SrLaGa2 (010) (space group P2_1/m), 8.7 Å film | r²SCAN+SOC (remark: doubtful: it includes the strain energy of another functional's geometry) | γ_surf 0.9 J m-2
PdPt3Cu4 (space group Im-3m) | r2SCAN meta-GGA | ΔE_f -0.1 eV atom⁻¹
Rh8InGaAl6 (space group I4/mmm) | PET-MAD-S 1.6 (machine-learned potential) | G_VRH 93.05 GPa | Hill-averaged Young's modulus 237.5 GPa | highest zone-center phonon frequency of the computed cell 372.6 cm-1 | energy relative to the composition-weighted average of Rh4GaAl3 and Rh4InAl3 in their P4/mmm forms 2.607 meV per atom | isotropic Poisson ratio (VRH) 0.276 | longitudinal wave velocity of the polycrystalline aggregate 5.827 km s⁻¹
Cd4AsSe2I (space group I-42m) | WC | calculated largest eigenvalue gap in the neighborhood of the Fermi level 0.274 eV | calculated energy gap between occupied and unoccupied states 0.274 eV